We ran r²SCAN on r²SCAN+rVV10 geometries on a freestanding ZrO2 membrane with (001) faces and 6 cation layers, derived from the centrosymmetric Pbcn polymorph (hkl in the 5.0 × 5.6 × 5.2 Å cell setting, 2 H2O/28 Å² adsorbed on each face) (remark: not checked against measurements; the Pbcn crystal isn't quite a minimum; it may have no barrier to the lower form; sensitive to the arrangement of H; only metastable) and found that its magnitude of the vacuum-level step across the film is 0.00 eV.

When an isolated slab with 5 metal-atom layers built from bulk P21/c HfO2 in the (111) orientation (H2O coverage of 2 per 49 Å² on each side) is calculated with r²SCAN+rVV10 (remark: not checked against measurements; sensitive to the arrangement of H), the magnitude of the vacuum-level step across the film is 0.00 eV and the IP − IP_bare (each from the bulk valence band edge and averaged over both faces) is -0.49 eV.

When an unsupported 6-cation-layer (010) slab cleaved from ferroelectric o-Hf0.5Zr0.5O2 (Pca21) (polar axis [001], Hf planes alternating with Zr planes, NH-for-O substitution at a coverage of 1 per 27 Å² on each surface) is calculated with PBEsol on r²SCAN+rVV10 geometries (remark: not checked against measurements; sensitive to the arrangement of H), the magnitude of the vacuum-level step across the film is 0.03 eV.